Calculations on Ca2SnTe3 [No. 164] with GLLB-SC yield a conduction-band effective mass of 0.26 m₀. With r²SCAN+D3(BJ)-ATM, we obtain for thionyl chloride [No. 11] (remark: doubtful) a conduction-band effective mass of 2.64 m₀. Calculations on ordered Sc0.2In0.6Al0.2N [No. 160] with r²SCAN yield a conduction-band effective mass of 0.16 m₀. Calculations on K2TeBr4I2 [No. 12] with r²SCAN yield a conduction-band effective mass of 0.61 m₀. With r²SCAN, we obtain for BaPb3Sb2O [No. 107] (remark: doubtful) a conduction-band effective mass of 0.24 m₀. Calculations on LaAuOSe [P4/nmm] with PBEsol yield a conduction-band effective mass of 0.15 m₀. With PBEsol, we obtain for SnSi5 [No. 44] (remark: doubtful: the gap is so narrow that the bands may be inverted) a conduction-band effective mass of 0.26 m₀. With r²SCAN+rVV10, we obtain for Pb5SeTe4 [R3m] a conduction-band effective mass of 0.32 m₀. With r²SCAN, we obtain for BaSrTlTaO6 [No. 216] a conduction-band effective mass of 0.36 m₀. With r²SCAN, we obtain for BeZnCdTe3 [No. 9] a conduction-band effective mass of 0.14 m₀. With r²SCAN, we obtain for Sc4GaAs5 [No. 44] a conduction-band effective mass of 1.68 m₀. Calculations on MgGePAs [No. 24] with PBEsol yield a conduction-band effective mass of 0.15 m₀. Calculations on MgCdZnO3 [P3m1] with PBEsol yield a conduction-band effective mass of 0.16 m₀. Calculations on Mg4ZnHgO6 [C2/m] with LDA yield a conduction-band effective mass of 0.26 m₀. With r²SCAN+rVV10, we obtain for Pb3Zn3Se5Te [No. 156] a conduction-band effective mass of 0.82 m₀. With OFR2, we obtain for Cu2CaGeSe4 [No. 121] a conduction-band effective mass of 0.15 m₀. With PBEsol, we obtain for SbAsN6 [No. 146] a conduction-band effective mass of 0.53 m₀. With r²SCAN, we obtain for CaBi2O6 [No. 162] a conduction-band effective mass of 0.37 m₀. With r²SCAN+SOC, we obtain for Tl2HSI [P4mm] a conduction-band effective mass of 0.35 m₀. With MGGAC, we obtain for BeAg2TiO4 [I-42m] a conduction-band effective mass of 0.51 m₀. With PBEsol, we obtain for BaSr2CaSe4 [P2/m] (remark: doubtful) a conduction-band effective mass of 0.38 m₀. With PBEsol, we obtain for K2RhO2F [No. 164] (remark: doubtful) a conduction-band effective mass of 4.41 m₀. With r²SCAN, we obtain for ordered CsAsTe0.5S0.5Se2 [No. 1] (remark: doubtful) a conduction-band effective mass of 0.68 m₀. With PBEsol, we obtain for TlNbO3 [R3m] a conduction-band effective mass of 0.99 m₀. Calculations on Sr2CN2BrI [Cm] with r²SCAN yield a conduction-band effective mass of 0.43 m₀. With r²SCAN, we obtain for LaGe2TaO8 [No. 119] a conduction-band effective mass of 2.20 m₀. With r²SCAN, we obtain for ordered In0.6Al0.4P0.4As0.6 [No. 160] a conduction-band effective mass of 0.09 m₀. With PBEsol, we obtain for LaY2Cu3O6 [C2/m] (remark: doubtful) a conduction-band effective mass of 0.69 m₀. With PBEsol, we obtain for ScZnAsO [P4/nmm] a conduction-band effective mass of 1.83 m₀. Calculations on ScBrI2 [No. 11] with r²SCAN (remark: doubtful) yield a conduction-band effective mass of 1.12 m₀. Calculations on GeSSe [No. 9] with optB88-vdW yield a conduction-band effective mass of 0.64 m₀. With r²SCAN, we obtain for ordered AgPbBr0.5Cl2.5 [No. 8] a conduction-band effective mass of 0.81 m₀.